We ran LAK on r²SCAN geometries on an O atom (bonded to 2 In, 1 Ga and 1 Zn; 2.45 Å from the defect) at an O vacancy holding one H (charge -1; as H on metal; the missing O was bonded to 2 In, 1 Ga and 1 Zn; nearest metals In at 2.1 Å, Ga at 2.1 Å, Zn at 2.2 Å, In at 2.3 Å and Zn at 3.3 Å) in amorphous InGaZnO4 (remark: such values missed their lab check; a learned potential made the glass; it may ionize in a larger cell; metals trap two of the electrons, and in HSE06 such forms are almost never as stable as charge +1) and found that its ¹⁷O C_Q is 2.16 MHz.